Computed values

- H/Ru(0001) (1 ML, fcc hollow), C atom (bonded to 2 H and 2 C; one of 2 alike) of intact adsorbed BuNH2, surface concentration Γ = 0.99 nm⁻²: r²SCAN ΔSCF on r²SCAN+rVV10 geometries (remark: its lab check passed, but had no case like this; the hole is probably overscreened in this small cell) core-level C 1s binding energy (from the Fermi level, calibrated to one measured line) 284.82 eV
- clean monoclinic HfO2(-111) slab, C atom (in C3H10NSi; bonded to 3 H and Si; one of 3 alike) of reacted SiMe3(NHSiMe3) (split into C3H9Si (on O) and C3H10NSi (on Hf)), surface concentration Γ = 0.76 nm⁻²: PBEsol ΔSCF on r²SCAN+rVV10 geometries (remark: its lab check passed, but had no case like this; other products may be lower) core-level C 1s binding energy (from the vacuum level of the adsorbate-free surface, calibrated to one measured line) 289.20 eV
- (101) surface of α-cristobalite SiO2 with a single-silanol density of 4.9 nm⁻², C atom (in C6H17HfN2O2; bonded to 3 H and N; one of 2 alike) of the adsorbed product of the step O-Hf(NEtMe)3* + H2O2 → O-Hf(NEtMe)2(OOH)* + HNEtMe (earlier: Hf(NEtMe)4 binds at O-H and loses NEtMe as HNEtMe), surface concentration Γ = 0.61 nm⁻²: HSE06 ΔSCF on r²SCAN+rVV10 geometries (remark: its lab check passed, but had no case like this; the product may have lower forms) core-level C 1s binding energy (from the vacuum level of the adsorbate-free surface, calibrated to one measured line) 290.64 eV